Computed values

r2SCAN run on NaRhF6 in No. 148 (remark: without LO-TO splitting) finished: highest zone-center phonon frequency = 642 cm-1